| formula | space group | case | functional | remark | result |
|---|---|---|---|---|---|
| Heusler MnCo2Si | Fm-3m | Pd-on-Si substitution, site fraction 1/8 | r2SCAN | doubtful: the average over energy may be far from the value at the Fermi level itself, and can even change the other way | degree of spin polarisation around EF 37.17 % |
| Ti3Co2(110) surface | P4/mmm | d_slab = 6.2 Å | r2SCAN | doubtful | degree of spin polarisation around EF -2.74 % |
| VGa3(100) surface | I4/mmm | d_slab = 3.7 Å | LDA | doubtful | degree of spin polarisation around EF 8.89 % |
| U3Al2Si3 | I4cm | - | MS0 | doubtful: the result may owe much to the strain of another method's geometry | degree of spin polarisation around EF 19.30 %; largest atomic spin magnetic moment 1.732 μ_B |
| LaFe4Cu3O12 | Im-3 | neutral Cu-on-Fe antisite, 40 atoms per supercell | PBEsol | doubtful: the run may have ended in a false, metastable or unconverged electronic or spin state | degree of spin polarisation around EF -26.12 %; total spin moment ms of the cell 18.23 μ_B |
| SrCo2Ga2 | I4/mmm | (100) surface, 6.2 Å film | HSE06 | doubtful | degree of spin polarisation around EF -2.70 % |
| Cr2Hf2C3 | R3m | - | PBEsol | doubtful: the result may have an error that comes from the set-up or the analysis | degree of spin polarisation around EF 23.16 % |
| EuRh2Ge2(100) surface | I4/mmm | d_slab = 4.1 Å | HSEsol | - | degree of spin polarisation around EF 3.65 %; largest atomic spin magnetic moment 6.948 μ_B |
| Sr4MoVO8 | Cmmm | neutral Sr vacancy (site 2 of 2), 28 atoms per supercell | r²SCAN+D3(BJ)-ATM | doubtful | degree of spin polarisation around EF 54.55 %; total spin moment ms of the cell 3.271 μ_B |
| Co2AgAl(11-20) surface | P-6m2 | d_slab = 4.0 Å | PBEsol | doubtful | degree of spin polarisation around EF -52.44 % |
| FeNi6(10-11) surface | R-3 | d_slab = 4.1 Å | r²SCAN+rVV10 | doubtful | degree of spin polarisation around EF -74.23 % |
| Ba3CaIr2O9 | P-3m1 | neutral interstitial N, 30 atoms per supercell | HSE06 | - | degree of spin polarisation around EF -98.88 %; total spin moment ms of the cell 7 μ_B; largest atomic spin magnetic moment 1.100 μ_B |
| Mo4Ni3 | Cmmm | Cr-on-Mo substitution (15-fold site), site fraction 1/16 | HSE06 | - | degree of spin polarisation around EF 12.53 %; total spin moment ms of the cell 12.04 μ_B; largest atomic spin magnetic moment 3.407 μ_B |
| Mn6Ga5Al(010) surface | Cmmm | d_slab = 17.1 Å | HSE06 | doubtful | degree of spin polarisation around EF -29.34 % |
| EuCd2Sb2 | P-3m1 | (0001) surface, 22.3 Å film | r2SCAN | - | degree of spin polarisation around EF 96.48 %; largest atomic spin magnetic moment 6.576 μ_B |
| CaMnSb2 | P4/nmm | - | r2SCAN | not the ground state | degree of spin polarisation around EF -25.54 %; largest atomic spin magnetic moment 4.387 μ_B |